Computed values

Formula; Space group; Case; Functional; Remark; Result; experimental value
CaZn2As2; P-3m1, No. 164; temperature: 300; r²SCAN; -; "phonon thermal conductivity κ_ph in the direction where it is highest, from the Boltzmann equation with r2SCAN at room temperature 5.32 W/m·K; mean κ_lat at room temperature with no phonon–isotope scattering (r2SCAN phonon BTE) 4.71 W/m·K; proportion of heat-carrying phonon scattering due to four-phonon interactions in an r2SCAN BTE calculation at room temperature 7.6 %; cutoff MFP giving half of the total lattice thermal conductivity at room temperature by the BTE with the r2SCAN meta-GGA 38.6 nm; lattice contribution to the thermal conductivity along a at room temperature (Boltzmann transport, r2SCAN functional) 5.32 W/m·K; κ_lat,b (300 K, BTE, r2SCAN) 5.32 W/m·K"; -
Zr4O5F; P-42m, No. 111; -; r²SCAN; -; "crystal density 6.72 g/cm^3; E_compound − E_competing phases 147 meV/atom; atomization energy per atom 7.00 eV per atom; D(E_F) 0.08 per eV per atom"; -
Cs3(P2O2F10)(PF6); P-1, No. 2; temperature: 300; PET-MAD, anharmonic (SCPH), on a structure that the potential relaxed and DFT didn't; -; "lowest static mode wavenumber in the superlattice at room temperature from SCPH using a machine-learned force field 5 cm⁻¹; static frequency of the softest cell-doubling mode at room temperature (SCPH, machine-learned potential) 5 cm⁻¹; σ^A (300 K, SCPH, MLIP, incl. zero-point motion) 0.27; vibrational contribution to the free energy at room temperature by SCPH with a machine-learned force field (MLFF) 30.1 meV/atom; anharmonicity measure σ^A at room temperature without zero-point motion (SCPH, machine-learned potential) 0.27"; -
Mg5In6; C2/m, No. 12; (0 1 0)-oriented surface; r²SCAN; -; WF 3.97 eV; -
LiY6Al3S14; P3, No. 143; -; HSE06; -; computed smallest direct gap 3.76 eV; -
CsCu3O2; P-3m1, No. 164; temperature: 300; Boltzmann equation in PET-MAD, on a structure that the potential relaxed and DFT didn't; -; "coherence fraction κ_C/κ_L at room temperature (MLIP, BTE) 11.00 %; Γ_4ph/Γ_total of heat-carrying modes (300 K, BTE, ML potential) 18.6 %; Λ_50 at room temperature (phonon BTE, MLIP) 3.2 nm; lattice thermal conductivity κ_a at room temperature (Boltzmann transport, ML potential) 1.49 W/m·K; MLIP-BTE κ_l ∥ b at room temperature 1.49 W/m·K; c-axis lattice thermal conductivity at room temperature from the Boltzmann transport equation with a machine-learned potential 0.58 W/m·K"; -
antiperovskite Mn3CuN; -; -; r²SCAN; -; heat of formation -0.32 eV per atom; -
Be2PH; P21/m; -; r2SCAN+rVV10; -; bulk modulus K 61 GPa; -
TmS2; P4/nmm, No. 129; -; r2SCAN+rVV10; -; "minimum ħω_p over polarizations 0.17 eV; ratio of the second-largest to the largest principal plasma energy 1; solar-weighted absorptance of a planar surface 44 %; visible light transmittance of a film 10 nm thick 86 %; plasmonic quality factor −ε_1/ε_2 at 1064 nm 6.44; reflectance at 1064 nm 71 %"; -
AcAlO3; Pm-3m; -; r²SCAN; -; "G 135 GPa; elastic modulus 331 GPa"; -
GaAl3; R-3m, No. 166; spin-orbit: if heavy; r2SCAN with the coupling to phonons; -; γ (r2SCAN, with SOC correction if any) 5.43 mJ/(mol K²); -
MnNb2O6; P4_2/mnm, No. 136; gap: HSE06, wavelength: 193, thickness: 500; r2SCAN+U with independent particles and HSE06's gap; -; "variation of the optical absorption onset with polarisation 0.18 eV; optical absorption coefficient α at 193 nm 94.77 per μm; photovoltaic efficiency limit for an absorber thickness of 500 nm 9.3 %; IPA optical dielectric constant 5.83"; -
Na2CuTiO4; P-1; -; r2SCANh; -; "computed smallest direct gap 2.88 eV; crystal density 4.36 g/cm^3; E_compound − E_competing phases 32 meV/atom"; -
Sc2Ge2SeS4; P-3m1, No. 164; -; r²SCAN; -; heat of formation -1.21 eV per atom; -
PtTe6; R-3; -; r2SCAN+rVV10, from the optical spectrum; -; free-carrier plasma energy 5.64 eV; -
Sc2PS; R-3m, No. 166; start: PBEsol; G0W0@PBEsol; -; "PBEsol+G0W0 quasiparticle lifetime of electrons 2 eV above the Fermi level 4.0 fs; electron inelastic mean free path at 2 eV (G0W0 on top of PBEsol) 1.2 nm; quasihole lifetime at 2 eV from one-shot GW on top of PBEsol 16.1 fs; hole λ_inel (2 eV, G₀W₀ on PBEsol) 6.0 nm; electron inelastic mean free path at 5 eV (G0W0 on top of PBEsol) 0.7 nm"; -
YZrN2; R-3m, No. 166; spin-orbit: if heavy; anisotropic Eliashberg theory in r2SCAN; -; r2SCAN superconducting critical temperature from the anisotropic Eliashberg equations with any spin–orbit coupling (SOC) correction applied 2.0 K; -
beta′-MoO3; -; -; r2SCAN+U; -; heat of formation -1.90 eV per atom; MoO3 (orthorhombic MoO3 type, Pnma): formation enthalpy = -180.3 kcal/mol (298 K)
Be2BPN4; I-42m; -; HSE06; -; magnetization M 0.00 μB per atom; -
Ba3Ir2O9; R3m, No. 160; (10-11)-oriented surface; r²SCAN; may be polar; γ_surf 0.68 J m⁻²; -
Bi2ZnO4; P4/ncc; -; r2SCANh; -; computed band gap 3.33 eV; -
Zr2B3; Cmcm, No. 63; -; r²SCAN; -; heat of formation -0.93 eV per atom; -
KNa5AlAs3; P-1; -; r²SCAN; -; bulk modulus K 25 GPa; -
Mn2Au; I4/mmm; -; r²SCAN; -; "G 55 GPa; elastic modulus 141 GPa"; -